Calculated properties

Compound & Space group & System & Method & Mean atomic volume [Å³/atom] \\
\hline
Co3NiGeSi3 & R3 & +1% biaxial strain in the (0001) plane & PET-OMat-S (machine-learned potential) & 12 \\